Task: estimate the DFT-r2SCAN result for the LaIrRhAs₂(100) surface (P4/nmm) (film thickness 6.5 Å).
Answer: workfunction 3.91 eV

Q: What does DFT-HSE06 give for the CoCu₃(010) surface (C2/m) (film thickness 7.4 Å)?
A: The workfunction is 4.24 eV.

Task: estimate the DFT (LDA) result for a (110)-oriented film of magnesium metagermanate (t ≈ 8 Å, outermost O atoms replaced with Se) (remark: doubtful).
Answer: workfunction 5.05 eV

Task: estimate the DFT-PBEsol result for the MgCu₂Zn₄(0001) surface (R3̄m) (film thickness 12.4 Å).
Answer: workfunction 3.98 eV